(2×2) phase of fcc-site O on Ir(111) at 1/4 ML coverage, surface Ir atom (bonded to 9 Ir, and to C of the adsorbate; 1.1 Å below the adsorbate-free surface's top heavy atom) beside reacted CH2 (split into CH (on Ir and O) and H (on Ir)), adsorption density 0.98 nm⁻² | r2SCAN+rVV10 (remark: other products may be lower) | shortest Ir–Ir bond: 2.68 Å | length of the longest iridium–iridium bond: 2.81 Å | d(Ir–C_ads): 1.96 Å